Calculated properties

Formula, System, Method, Remark, O 1s BE shift (initial state only) vs. mean O BE of the defect-free film [eV], "Initial-state contribution to the O 1s binding energy shift, referenced to the same atom with no defect present [eV]"
amorphous phase of InGaZnO4 (270 K/ps quench), "O atom (bonded to 2 In, 1 Ga and 1 Zn; to 2 In and 1 Ga without the defect; 3.86 Å from the defect) at an O vacancy holding two H (charge +2; as one H on metal and a hydroxyl; the missing O was bonded to 3 Zn; nearest metals Zn at 1.8 Å, Zn at 2.2 Å, Zn at 2.5 Å, Zn at 3.2 Å and In at 3.7 Å)", DFT (r2SCAN), "not checked against measurements; a learned potential made the glass; without the cell's charged background, about 0.2 eV higher per unit of positive charge; with the core hole its sign may differ", 0.30, 0.55
"indium gallium oxide (amorphous, 1 In per 1 Ga)", "O atom (bonded to 1 In and 2 Ga; 3.72 Å from the defect) at interstitial H (charge -1; as a hydroxyl; nearest metals Ga at 2.5 Å, In at 2.6 Å, Ga at 2.8 Å, In at 3.2 Å and In at 3.3 Å)", DFT (r2SCAN), "not checked against measurements; a learned potential made the glass; metals trap two of the electrons, and in HSE06 such forms are almost never as stable as charge +1; without the cell's charged background, about 0.2 eV higher per unit of positive charge; with the core hole its sign may differ", 0.78, 0.00
amorphous indium gallium zinc oxide with an atomic ratio of In:Ga:Zn = 1:4:1, "O atom (bonded to 1 In and 2 Ga; 3.12 Å from the defect) at an O vacancy holding one H (charge +1; as H on metal; the missing O was bonded to 3 Ga; nearest metals Ga at 1.8 Å, Ga at 2.3 Å, Ga at 2.8 Å, Ga at 3.0 Å and Ga at 3.1 Å)", DFT (r2SCAN), "not checked against measurements; a learned potential made the glass; without the cell's charged background, about 0.2 eV higher per unit of positive charge; with the core hole its sign may differ", 0.10, -0.19
amorphous In-Zn oxide (In:Zn = 1:3), "O atom (bonded to 1 In and 3 Zn; to 1 In and 4 Zn without the defect; 3.30 Å from the defect) at an O vacancy holding two H (charge +2; as one H on metal and a hydroxyl; the missing O was bonded to 1 In and 3 Zn; nearest metals Zn at 1.9 Å, Zn at 1.9 Å, In at 2.4 Å, Zn at 2.5 Å and Zn at 3.0 Å)", DFT (r2SCAN), "not checked against measurements; a learned potential made the glass; without the cell's charged background, about 0.2 eV higher per unit of positive charge; with the core hole its sign may differ", -0.31, 0.18